First-principles data

- tetragonal Fr2AsOF5 (I4mm, No. 107): r²SCAN (remark: doubtful) hole mass (harmonic mean over directions) 2.809 m_e
- tetragonal Rb2SeF4Br2 (I4/mmm, No. 139): r²SCAN static permittivity 7.9
- rhombohedral LaAlO3 (R-3c): M06-SX calculated band gap 5.75 eV; vs experiment: band gap = 5.6 eV (perovskite)
- tetragonal CdK2SiTe4 (I-42m, No. 121): SCAN energy of formation -0.70 eV/atom